{"compound": "SnZn2Si2O8", "space_group": "C2/m", "system": "H_i⁰ center, 26-atom simulation cell", "method": "HSE", "theoretical maximum gap around the Fermi energy [eV]": 2.862, "theoretical HOMO-LUMO energy gap ΔE_HL [eV]": 0.000}
{"compound": "NbTi3Ge8", "space_group": "C222", "system": "V_Ge⁰ center (next to 5 Ge, 1 Nb and 4 Ti), vs. pure elements, 24 atoms/cell", "method": "PET-OMAD-S (machine-learned potential)", "formation energy E_f [eV]": 1.6}
{"compound": "Au2Cu2SnSb", "space_group": "I4mm", "system": "(100) surface, 4.2 Å film", "method": "r2SCAN+D3(BJ)-ATM+SOC", "E_vac − E_F [eV]": 4.2}
{"compound": "Sn2Sc4N", "space_group": "I4/mmm", "method": "r²SCAN", "cell length a [angstrom]": 4.375, "c lattice constant [angstrom]": 14.94, "theoretical density [g cm⁻³]": 5.007, "mean nearest-neighbour (NN) spacing [angstrom]": 2.453, "average bond length from Sn to its 9 closest atoms [angstrom]": 3.079}
{"compound": "AlCo2Mn", "space_group": "Fm-3m", "system": "Pt_Co center, sublattice concentration 1/16", "method": "HSE", "N(E) within ~0.4 eV of E_F [states/eV per atom]": 0.428, "spin polarization near the Fermi level [%]": -26.65, "total magnetization of the cell [μB]": 42.49, "maximum local spin moment [μB]": 3.528}
{"compound": "Co2RuGeSi2", "space_group": "P4mm", "method": "PET-OMat-S (machine-learned potential)", "lowest zone-centre optic mode frequency (negative when imaginary) [cm⁻¹]": 78.01}
{"compound": "Mg3TiCo3Rh", "space_group": "I212121", "method": "GGA-PBEsol", "cell volume per atom [Å³ per atom]": 13}
{"compound": "AlZn4Sc5", "space_group": "P4/mmm", "system": "(101) surface plane, d_slab = 6.5 Å", "method": "PET-OMat-S (machine-learned potential)", "γ_surf [J m⁻²]": 1.4}